Calculated properties

[DFT (LDA)] rhombohedral ScInO3 (space group No. 155): energy of formation = -2.95 eV per atom